Calculated properties

| compound | symmetry | case | theory | remark | result |
|---|---|---|---|---|---|
| bare, unpassivated NiSi(010) (space group No. 62, Pnma setting, b shortest) | - | surface Si atom (bonded to 4 Ni and Si, and to Al of the adsorbate; 0.2 Å above the adsorbate-free surface's top heavy atom) beside intact adsorbed AlCl3, coverage 0.89 per nm² | RPBE ΔSCF on r2SCAN+rVV10 geometries | its lab check passed, but had no case like this; the thin slab distorts; the surface is metastable, as it has a lower form | Si 2p3/2 core-electron binding energy (CEBE) from EF on a scale anchored to one measured line 99.01 eV; ΔBE(Si 2p3/2) vs. the substrate peak -0.66 eV |
| neutral Cr atom interacting with a neutral Pd atom in vacuum | - | lowest electronic state found, head-on collision, by centre-of-mass energy | scalar-relativistic MP2 | not checked against measurements | r_min(E = 30 eV) 1.266 Å; r_min(E = 100 eV) 1.027 Å; r_min(E = 300 eV) 0.808 Å; r_min(E = 1000 eV) 0.600 Å; r_min(E = 3000 eV) 0.4187 Å |
| cubic yttrium oxide | Ia-3 | Si_Y–V_Y center, charge -2, C1 symmetry | r2SCAN meta-GGA | - | interatomic distance d_Si–O from the defect Si, averaged over 4 adjacent O atoms 1.677 Å; total magnetic moment (spin contribution) 0 μB |
| copper disulfide (CuS2) | Pnnm | r2SCAN structure, axes c < a < b | r2SCAN meta-GGA | - | vF (Fermi-surface average) 6.17 ×10⁵ m/s |
| wurtzite GaN | P63mc | B on Ga's site next to a vacancy of Ga, charge -1, spin 1, about C1 symmetry, nucleus: Ga with 4 N at 1.92 to 1.99 Å, 3.62 Å from the atom with the most spin | PBEsol on HSE06 geometries | the isotropic part lacks core polarization | Fermi contact term for ⁶⁹Ga -41.9 MHz; dipolar hyperfine coupling T(⁶⁹Ga) (A∥ = A_iso + 2T) 0.52 MHz |
| indium phosphide (InP) | F-43m | under a constant hydrostatic pressure of 4 GPa, in tension along [111], other stresses relaxed, stress and strain counted from the hydrostatic state | DFT (PBEsol) | not checked against measurements; in r2SCAN an instability sets in before the peak | tensile σ_ideal (first true-stress peak) 17.6 GPa; engineering strain corresponding to the ideal tensile strength 21.5 % |
| gaseous TaHF3⁺ | - | singlet, cation of: trifluorohydridotantalum | ωB97X-D3(BJ) | - | Ta partial atomic charge (Hirshfeld) 1.30 e; H partial atomic charge (Hirshfeld) -0.02 e; Hirshfeld partial charge on each fluorine atom -0.09 e |
| TiSi2(131) surface step SiH2N(CH3)2(ad) → SiHN(CH3)2(ad) + H(ad) (Strukturbericht C54, Si/Ti-terminated, cell edges a < b < c) | - | - | r2SCAN+rVV10//rev-vdW-DF2 | the same calculation in rev-vdW-DF2 missed its lab check | forward activation barrier from the adsorbed reactant 0.86 eV |
| reconstructed clean β-Si3N4(0001) surface after replacement of 5.3 N atoms per nm² with 3 F each | - | 1.50 nm² cell | r2SCAN+rVV10 | a rebuilt layer, which a real surface needn't reach | mean Bader charge of lifted surface Si bonded to 3 F from the added atoms, before modification 3.07 e; final mean Bader charge on lifted surface Si with 3 bonds to added F 3.35 e; Si–N bond length before modification, averaged over the intact back bonds of raised surface Si bonded to 3 added F 1.703 Å; mean bond length after surface treatment for the retained back bonds to nitrogen of a lifted surface silicon atom binding 3 added F 1.738 Å |
| polar orthorhombic (Pca21) HfO2 with Gd on 6.25% of the cation sites, Ce on 3.12% of the cation sites and compensating vacancies on 1.56% of the O sites | - | stress-free, one quasi-random Hf29Gd2CeO63 cell | r2SCAN meta-GGA | not checked against measurements | unit-cell parameter a 5.273 Å; cell length b 5.064 Å; lattice parameter c 5.105 Å |
| 4H-silicon carbide | - | N_C–V_C center, 4H polytype, charge -1, on the C site with 4 Si at 1.89 Å and the C site with 4 Si at 1.88 to 1.90 Å, atom: N with 3 Si at 1.79 Å, part of the defect | r2SCAN ΔSCF | such values missed their lab check | N 1s binding energy minus that of nitrogen substituting for carbon in charge state +1 -2.15 eV; N 1s initial-state CLS vs. N_C (q = +1) -2.24 eV; final-state screening term in ΔEB(N 1s) relative to N_C(q = +1) 0.09 eV |
| hydroxylated β-Ga2O3(010), with 5.8 terminal OH and 5.8 bridging OH per nm² | - | etch step HCl(g) → Cl (on 1 Ga) + H (on 1 OH) (HCl splitting its H-Cl bond, starting over Ga and O), 1.37 nm² cell | r2SCAN+rVV10 | - | ΔZPE for reactant adsorption 0.05 eV; ZPE correction to ΔE_rxn (product relative to separated reactants) 0.17 eV |